Computed values

EAM (force field) gives MoPtPdNi (space group P4mm) (remark: doubtful: it relaxed to a cell whose proportions differ from the given one's by over 8%) a G_VRH of 39.57 GPa, a polycrystalline Young's modulus (Hill) of 109.8 GPa, a stiffness matrix element C11 of 197.8 GPa, a stiffness matrix element C12 of 120.3 GPa, a stiffness matrix element C13 of 162.4 GPa and a stiffness matrix element C33 of 197.6 GPa. MACE-MPA-0 (machine-learned potential) gives manganese iron copper telluride (MnFe2CuTe4) (space group P-42m) (remark: not the ground state; doubtful: it relaxed to a cell whose proportions differ from the given one's by over 8%) a G_VRH of 14.94 GPa, a polycrystalline Young's modulus (Hill) of 34.59 GPa, a maximum zone-centre vibrational frequency of the computational cell of 221.3 cm^-1, an E_mix (ref. MnCu3Te4 and MnFe3Te4, both P-43m) of -37.09 meV per atom, a VRH Poisson's ratio of 0.158 and a polycrystalline longitudinal sound velocity of 2.483 km/s. PET-OMat-S (machine-learned potential) gives iron indium gallium selenide (Fe2In3GaSe8) (space group C2) a G_VRH of 16.30 GPa, a polycrystalline Young's modulus (Hill) of 41.24 GPa, a maximum zone-centre vibrational frequency of the computational cell of 233.4 cm^-1, an E_mix (ref. FeIn2Se4 and FeGa2Se4, both I-42m) of 3.161 meV per atom, a VRH Poisson's ratio of 0.265 and a polycrystalline longitudinal sound velocity of 3.201 km/s. PET-OMAD-S (machine-learned potential) predicts that Pt8Cu3AgGa4 (space group Immm) has a G_VRH of 60.93 GPa, a polycrystalline Young's modulus (Hill) of 165.6 GPa, a maximum zone-centre vibrational frequency of the computational cell of 221.0 cm^-1, an E_mix (ref. Pt2CuGa and Pt2AgGa, both I4/mmm) of 1.973 meV per atom, a VRH Poisson's ratio of 0.359 and a polycrystalline longitudinal sound velocity of 4.191 km/s.